Calculated properties

r²SCAN+U+rVV10 run on Cl4V (P2/m) finished: volume = 23 Å³ per atom
r2SCAN meta-GGA run on Sn2Ti3V (P-6m2) finished: volume = 18 Å³ per atom
r2SCAN meta-GGA run on LuNi2Si2 (P4/nmm), ISPIN = 1 finished: volume = 14 Å³ per atom
r²SCAN+U+rVV10 run on Br4CrMn (P2_12_12) finished: volume = 26 Å³ per atom